[r2SCAN] P2O5 [P321, #150]: bulk modulus B = 139 GPa [expt.: P2O5 (amorphous): bulk modulus 24.8 GPa (293 K)]
[r2SCAN] Ba2Zn(BO3)2 [C2/m, #12]: bulk modulus B = 85 GPa
[r2SCAN] Ag7ZnGa7TcTe4S12 [P1, #1]: bulk modulus B = 58 GPa
[r2SCAN] Mg3HfTi5O3N6 [C2/m, #12]: bulk modulus B = 237 GPa